DFT results

r2SCAN gives AuCu$_2$Sc$_3$ in P$\bar{3}$m1 a Bader partial charge averaged over Sc sites of 1.56 e, a Bader partial charge averaged over Cu sites of -1.31 e and a Bader partial charge averaged over Au sites of -2.06 e.

r2SCAN predicts that Co2Rh4Pt3 in C2/m has a Bader partial charge averaged over Co sites of 0.56 e, a Bader partial charge averaged over Rh sites of 0.02 e and a Bader partial charge averaged over Pt sites of -0.40 e.

r2SCAN+U gives Sr6Ni5O15 in R32 a Bader partial charge averaged over Sr sites of 1.64 e, a Bader partial charge averaged over Ni sites of 1.44 e and a Bader partial charge averaged over O sites of -1.13 e.

r2SCAN gives Ge$_2$In$_3$Sr$_2$ in C2/m a Bader partial charge averaged over Sr sites of 1.32 e, a Bader partial charge averaged over In sites of -0.21 e and a Bader partial charge averaged over Ge sites of -1.01 e.

r2SCAN predicts that As$_2$Ni$_4$Tm in P4$_2$/mnm has a Bader partial charge averaged over Tm sites of 1.67 e, a Bader partial charge averaged over Ni sites of -0.05 e and a Bader partial charge averaged over As sites of -0.73 e.

r2SCAN+rVV10 gives AuBaP in P2$_1$3 a Bader partial charge averaged over Ba sites of 1.30 e, a Bader partial charge averaged over Au sites of -0.55 e and a Bader partial charge averaged over P sites of -0.76 e.

r2SCAN+rVV10 gives AsBa$_6$I$_3$S$_2$ in C2/m a Bader partial charge averaged over Ba sites of 1.29 e, a Bader partial charge averaged over As sites of -1.95 e, a Bader partial charge averaged over S sites of -1.56 e and a Bader partial charge averaged over I sites of -0.90 e.

r2SCAN+rVV10 predicts that CdCl$_5$RbSr in C2/c has a Bader partial charge averaged over Rb sites of 0.88 e, a Bader partial charge averaged over Sr sites of 1.63 e, a Bader partial charge averaged over Cd sites of 1.18 e and a Bader partial charge averaged over Cl sites of -0.74 e.

r2SCAN predicts that Sc2MgZrC in P4/mmm has a Bader partial charge averaged over Sc sites of 1.36 e, a Bader partial charge averaged over Mg sites of 0.11 e, a Bader partial charge averaged over Zr sites of -0.32 e and a Bader partial charge averaged over C sites of -2.50 e.

r2SCAN predicts that CoNbV in Imma has a Bader partial charge averaged over Nb sites of 0.71 e, a Bader partial charge averaged over V sites of 0.39 e and a Bader partial charge averaged over Co sites of -1.10 e.

r2SCAN+rVV10 predicts that Cl$_8$H$_2$NaTc in C2/m has a Bader partial charge averaged over Na sites of 0.89 e, a Bader partial charge averaged over Tc sites of 1.82 e, a Bader partial charge averaged over H sites of 0.36 e and a Bader partial charge averaged over Cl sites of -0.43 e.

r2SCAN+rVV10 gives Ce$_3$HfS$_8$Tl$_3$ in R$\bar{3}$m a Bader partial charge averaged over Tl sites of 0.63 e, a Bader partial charge averaged over Ce sites of 1.86 e, a Bader partial charge averaged over Hf sites of 2.26 e and a Bader partial charge averaged over S sites of -1.22 e.

r2SCAN gives Al$_2$CrIr in Fm$\bar{3}$m a Bader partial charge averaged over Cr sites of 0.29 e, a Bader partial charge averaged over Ir sites of -4.20 e and a Bader partial charge averaged over Al sites of 1.95 e.

r2SCAN+rVV10 gives I$_7$Li in P$\bar{1}$ a Bader partial charge averaged over Li sites of 0.90 e and a Bader partial charge averaged over I sites of -0.13 e.

r2SCAN+U gives CoFeMg$_{14}$O$_{16}$ in P4/mmm a Bader partial charge averaged over Mg sites of 1.74 e, a Bader partial charge averaged over Co sites of 1.32 e, a Bader partial charge averaged over Fe sites of 1.39 e and a Bader partial charge averaged over O sites of -1.70 e.

r2SCAN gives Hf$_2$Ir$_5$Ni in Pbam a Bader partial charge averaged over Hf sites of 1.86 e, a Bader partial charge averaged over Ni sites of -0.08 e and a Bader partial charge averaged over Ir sites of -0.73 e.

r2SCAN predicts that Au5ZnBi in P4/mmm has a Bader partial charge averaged over Au sites of -0.27 e, a Bader partial charge averaged over Zn sites of 0.72 e and a Bader partial charge averaged over Bi sites of 0.64 e.

r2SCAN gives Ir$_2$MgZr$_2$ in P4/mbm a Bader partial charge averaged over Mg sites of 1.39 e, a Bader partial charge averaged over Zr sites of 1.64 e and a Bader partial charge averaged over Ir sites of -2.34 e.

r2SCAN+rVV10 predicts that Cl$_{14}$FrHf in P1 has a Bader partial charge averaged over Fr sites of 0.91 e, a Bader partial charge averaged over Hf sites of 2.49 e and a Bader partial charge averaged over Cl sites of -0.24 e.

r2SCAN predicts that Al$_2$CaZn$_3$ in Cmcm has a Bader partial charge averaged over Ca sites of 1.38 e, a Bader partial charge averaged over Zn sites of -1.03 e and a Bader partial charge averaged over Al sites of 0.85 e.

r2SCAN predicts that BaHfN$_4$W in P2$_1$/m has a Bader partial charge averaged over Ba sites of 1.52 e, a Bader partial charge averaged over Hf sites of 2.43 e, a Bader partial charge averaged over W sites of 2.33 e and a Bader partial charge averaged over N sites of -1.57 e.

r2SCAN gives Ba5Gd8Zn4O21 in I4/m a Bader partial charge averaged over Ba sites of 1.54 e, a Bader partial charge averaged over Gd sites of 2.09 e, a Bader partial charge averaged over Zn sites of 1.23 e and a Bader partial charge averaged over O sites of -1.40 e.

r2SCAN gives AgAu$_2$Bi in P4/mmm a Bader partial charge averaged over Ag sites of 0.15 e, a Bader partial charge averaged over Au sites of -0.36 e and a Bader partial charge averaged over Bi sites of 0.57 e.

r2SCAN gives γ-cadmium hydroxide a Bader partial charge averaged over Cd sites of 1.34 e, a Bader partial charge averaged over O sites of -1.24 e and a Bader partial charge averaged over H sites of 0.57 e.